With r²SCAN+rVV10 with HSE06 band edges, we obtain for an oxygen self-interstitial (O$_{\mathrm{i}}$) in orthorhombic MoO$_3$ a transition level above valence band (+2/+1) of 0.08 eV, a transition level below conduction band (+2/+1) of 3.20 eV, a transition level above valence band (+1/0) of 1.74 eV, a transition level below conduction band (+1/0) of 1.53 eV, a transition level above valence band (0/-2) of 2.81 eV and a transition level below conduction band (0/-2) of 0.46 eV.